Computed values

1. orthorhombic In3GaPAs3 in #38: SOGGA11 average volume per atom 27 Å3/atom